{"formula": "monoclinic CoRh2Pt3", "sg": "#11", "xc": "r2SCAN", "Co magnetic moment [μ_B]": 2.31}
{"formula": "monoclinic Rb3K3FeBr8", "sg": "#12", "xc": "r²SCAN+U+rVV10", "Fe magnetic moment [μ_B]": 3.69}
{"formula": "cubic MnCoNiSi", "sg": "#216", "xc": "r2SCAN", "Mn magnetic moment [μ_B]": 3.55, "Co magnetic moment [μ_B]": 1.54, "Ni magnetic moment [μ_B]": 0.76}
{"formula": "tetragonal AgCuHgF6", "sg": "#102", "xc": "r2SCAN", "Ag magnetic moment [μ_B]": 0.27, "Cu magnetic moment [μ_B]": 1.06}
{"formula": "tetragonal HfAu2Zn", "sg": "#123", "xc": "r2SCAN", "Hf magnetic moment [μ_B]": 0.37}
{"formula": "LiRaVF6", "sg": "C2", "xc": "r²SCAN+U", "V magnetic moment [μ_B]": 1.53}
{"formula": "monoclinic Na2CrIr2S6", "sg": "#12", "xc": "r2SCAN", "Cr magnetic moment [μ_B]": 2.78, "Ir magnetic moment [μ_B]": -0.18}
{"formula": "trigonal LiGaUCl6", "sg": "#163", "xc": "r²SCAN+U", "U magnetic moment [μ_B]": 1.89}
{"formula": "tetragonal NbPd5As", "sg": "#123", "xc": "r2SCAN", "Nb magnetic moment [μ_B]": 0.33}
{"formula": "Co2Fe3P6TeO24", "sg": "P1", "xc": "r²SCAN+U", "Te magnetic moment [μ_B]": 0.12}
{"formula": "orthorhombic CaBiCr2O6", "sg": "#31", "xc": "r²SCAN+U", "Bi magnetic moment [μ_B]": -0.04, "Cr magnetic moment [μ_B]": 2.23}
{"formula": "tetragonal Ba2Sr9Ca", "sg": "#123", "xc": "r2SCAN", "Ba magnetic moment [μ_B]": 0.04, "Ca magnetic moment [μ_B]": 0.07}
{"formula": "tetragonal KAu2O4", "sg": "#88", "xc": "r2SCAN", "Au magnetic moment [μ_B]": 0.12, "O magnetic moment [μ_B]": 0.17}
{"formula": "NbFe6Al6", "sg": "Immm", "xc": "r2SCAN", "Nb magnetic moment [μ_B]": 0.16}
{"formula": "cubic Mn3Ni9Ga3Al", "sg": "#221", "xc": "r2SCAN", "Mn magnetic moment [μ_B]": 3.66, "Al magnetic moment [μ_B]": -0.06}
{"formula": "cubic Mn3Ni", "sg": "#225", "xc": "r2SCAN", "Ni magnetic moment [μ_B]": 0.80}